Within r2SCAN, Ga5Ni4Co (#166) is found to have a volume of 11.9 Å³/atom.
Ni2CeBaN2 (#31) was studied in r2SCAN, where its volume equals 17.4 Å³/atom.